Crystal & Space group & Case & Theory & Remark & Result \\
\hline
Hf$_{2}$Ta$_{5}$NbC$_{6}$ & Cm & close pair & r2SCAN+SOC & - & DOS near E$_{F}$ (about ±0.4 eV) 0.379 states/eV per atom \\
Ti$_{3}$IrRh$_{2}$ & P4/mmm & $\mathrm{Hf_{Ti}}$ center (next to 4 Ir, 4 Rh and 4 Ti), 1 in 12 & r2SCAN & - & a-axis length 2.954 Å; unit cell dimension c 10.30 Å; ⟨d⟩ from the doped site to its 12 NNs 2.849 Å; relative change in volume per atom 1.432 % \\
BaCuSn & C2/m & - & r2SCAN & - & formation energy from the elements -0.47 eV atom⁻¹ \\
(10$\bar{1}$0) In$_{3}$Sb$_{2}$ surface & P$\bar{3}$m1 & 12.7 Å film & LDA & doubtful: it includes the strain energy of another functional's geometry & E$_{surf}$ 0.61 J/m² \\